When the gas-phase dissociation PtHMe(cod)⁻ → PtH(cod)⁻ (rearranged) + CH3 (cod: 1,5-cyclooctadiene) is calculated with ωB97M-V//ωB97X-D3(BJ) (remark: not checked against measurements; the ion is at best metastable; a dipole-bound anion wouldn't show in this basis), the energy of dissociation at 0 K is 1.87 eV.
We ran ωB97M-V//ωB97X-D3(BJ) on the gas-phase dissociation AsH(NEt2)2⁻ → As(NEt2)2 + H⁻ (remark: not checked against measurements; the ion is at best metastable) and found that its energy of dissociation at 0 K is 1.49 eV.
We ran ωB97M-V//ωB97X-D3(BJ) on the gas-phase dissociation P(SiMe3)Cl2⁺ → PCl2 + SiMe3⁺ (remark: not checked against measurements) and found that its energy of dissociation at 0 K is 0.91 eV.
When the gas-phase dissociation Sb(OH)(OiPr)2⁺ → Sb(OH)(OiPr) + OiPr⁺ (rearranged) is calculated with ωB97M-V//ωB97X-D3(BJ) (remark: not checked against measurements), the energy of dissociation at 0 K is 0.00 eV.